Computed values

surface-fluorinated monoclinic ZrO<sub>2</sub>(-111) (F coverage: 18.0 atoms/nm²), ligand transfer F* + Sn(acac)2 → acac* + SnF(acac), which hands acac to a top Zr atom (originally bonded to 5 F and 3 O), surface unit cell of 1.33 nm²
functional: r2SCAN+rVV10
remark: this method missed its lab check on barriers; a lower path may exist; a more strongly bound state lies off this path; the saddle covers only part of the step; the starting site has a lower form; the surface is metastable, as it has a lower form
maximum energy climb along the path through desorption, from any state to a later one: 1.16 eV

V_O near the SiO<sub>2</sub>/polar-face 4H-SiC interface (model 3), 0.6 Å into the amorphous SiO2 from interface 2, the C face, (000-1), of 4H-SiC against SiO2, at a site bonded to 1 C + 1 Si, Fermi level at the VBM of 4H-SiC, against O2 molecules
functional: DFT-r2SCAN
remark: one site in one model; not converged with the cell's size; not checked against measurements
E^f (q = 0): 2.11 eV